Calculated properties

Ho6Ga2Al [Immm, No. 71] by r2SCAN (remark: 4f moments left out) => total magnetic moment per atom 0.00 μB per atom
ThNi3B (013) [Imma, No. 74], no spin by r2SCAN+rVV10 => specific surface energy 2.15 J/m2